compound, case, theory, remark, "In 1s binding energy shift without final-state effects, relative to the In average in the defect-free film [eV]", initial-state chemical shift of the In 1s XPS binding energy from the same atom's defect-free value [eV]
amorphous InGaZnO4, "In atom (bonded to 5 O; 2.99 Å from the defect) at interstitial H (charge +1; as a hydroxyl; nearest metals Ga at 2.3 Å, Zn at 2.6 Å, In at 2.8 Å, In at 2.9 Å and In at 3.0 Å)", DFT (r2SCAN), "not checked against measurements; a learned potential made the glass; includes a lasting rearrangement of the glass; without the cell's charged background, about 0.2 eV higher per unit of positive charge; with the core hole its sign may differ", 0.12, -0.18